{"formula": "unsupported (110) slab of rutile TiO2 (space group P42/mnm) containing 6 cation layers", "case": "2×1 cell, bare, doped with 2 Gd for Ti and 1 O vacancy per 38 Å² cell, dopants in the outermost cation layer", "xc": "LDA on r2SCAN+rVV10 geometries", "remark": "the same calculation in r2SCAN+rVV10 missed its lab check; includes a lasting rearrangement of the host", "E_seg relative to the slab center (negative favors segregation) [eV per Gd]": -0.471}
{"formula": "a free-standing (111) film of 6 cation layers cut from polar orthorhombic (Pca21) HfO2", "case": "polar axis c, with 1 × (OH⁻ added on the positive face and H⁺ added on the negative face), doped with 2 Gd for Hf and 1 O vacancy per 45 Å² cell, dopants in the outermost cation layer at the polarization's positive face", "xc": "PBEsol on r2SCAN+rVV10 geometries", "remark": "the same calculation in r2SCAN+rVV10 missed its lab check; includes a lasting rearrangement of the host; the doped film is only metastable with the dopants in the middle", "E_seg relative to the slab center (negative favors segregation) [eV per Gd]": -1.154}